formula; system; functional; average C–Si bond length (3 bonds of the defect C, 64-site supercell, single k-point) [angstrom]; average O–Si bond length (2 bonds of the defect O, 64-site supercell, single k-point) [angstrom]; total spin magnetic moment [μ_B]
Si (silicon); oxygen–carbon defect pair (O(i)–C(i)), q = +1, point group Cs; r²SCAN; 1.801; 1.764; 1